Ba$_2$NiPtO$_6$ (space group Fm$\bar{3}$m, #225) by r2SCAN+U => states at Fermi level with spin-orbit coupling 0.34 per eV per atom
Sr$_2$PtGe$_2$ (space group C2/m, #12) by r²SCAN => states at Fermi level with spin-orbit coupling 0.36 per eV per atom
LaIrGa (space group P6$_3$/mmc, #194) by r²SCAN => states at Fermi level with spin-orbit coupling 0.71 per eV per atom
Y$_2$RuPt (space group P4/mmm, #123) by r²SCAN => states at Fermi level with spin-orbit coupling 0.25 per eV per atom, cohesive energy with spin-orbit coupling 5.68 eV/atom
Sr$_3$Ca$_2$Ir (space group C2/c, #15) by r2SCAN+rVV10 => states at Fermi level with spin-orbit coupling 0.66 per eV per atom
Mn2Pd3Pt4 (space group C2/m) by r²SCAN => states at Fermi level with spin-orbit coupling 0.72 per eV per atom
Sc$_2$MoPt$_9$ (space group P4/mmm, #123) by r²SCAN => states at Fermi level with spin-orbit coupling 0.37 per eV per atom
AgAu4Zn7 (space group P-1) by r²SCAN => states at Fermi level with spin-orbit coupling 0.22 per eV per atom
Sc$_2$MgPt$_4$Ga (space group P4/mmm, #123) by r²SCAN => states at Fermi level with spin-orbit coupling 0.34 per eV per atom
HfGa (space group Cmcm, #63) by r²SCAN => states at Fermi level with spin-orbit coupling 0.46 per eV per atom
Sr$_2$Pt$_3$AgSi$_4$ (space group P$\bar{4}$m2, #115) by r²SCAN => states at Fermi level with spin-orbit coupling 0.39 per eV per atom
SrPt$_2$In$_7$ (space group I4/mmm, #139) by r²SCAN => states at Fermi level with spin-orbit coupling 0.47 per eV per atom